1. Ca2RhIrSb2 in Ibam: DFT (r2SCAN) average partial charge on calcium by Bader partitioning 1.35 e, average partial charge on rhodium by Bader partitioning -0.65 e, average partial charge on iridium by Bader partitioning -0.99 e, average partial charge on antimony by Bader partitioning -0.53 e
2. BaAm2Si2S8 in #9: DFT (r2SCAN) average partial charge on barium by Bader partitioning 1.54 e, average partial charge on americium by Bader partitioning 1.86 e, average partial charge on silicon by Bader partitioning 2.71 e, average partial charge on sulfur by Bader partitioning -1.33 e
3. Sr2ScZrO6 in P21/c: DFT (r2SCAN) average partial charge on strontium by Bader partitioning 1.62 e, average partial charge on scandium by Bader partitioning 2.10 e, average partial charge on zirconium by Bader partitioning 2.63 e, average partial charge on oxygen by Bader partitioning -1.33 e
4. V-Ir compound V11Ir in #71: DFT (r2SCAN) average partial charge on vanadium by Bader partitioning 0.21 e, average partial charge on iridium by Bader partitioning -2.29 e
5. C7H14AgF3O3S4Si in P21: r²SCAN+rVV10 average partial charge on silver by Bader partitioning 0.55 e, average partial charge on hydrogen by Bader partitioning 0.07 e, average partial charge on silicon by Bader partitioning 2.92 e, average partial charge on carbon by Bader partitioning -0.27 e, average partial charge on oxygen by Bader partitioning -1.39 e, average partial charge on sulfur by Bader partitioning 0.93 e
6. Sc-Rh-Zn compound Sc5RhZn4 in #123: DFT (r2SCAN) average partial charge on scandium by Bader partitioning 1.48 e, average partial charge on rhodium by Bader partitioning -1.83 e, average partial charge on zinc by Bader partitioning -1.39 e
7. Cu-Zn compound Cu2Zn in #141: DFT (r2SCAN) average partial charge on copper by Bader partitioning -0.10 e, average partial charge on zinc by Bader partitioning 0.19 e
8. C14H11NO2 in #2: r²SCAN+rVV10 average partial charge on carbon by Bader partitioning 0.20 e, average partial charge on hydrogen by Bader partitioning 0.07 e, average partial charge on oxygen by Bader partitioning -1.17 e, average partial charge on nitrogen by Bader partitioning -1.28 e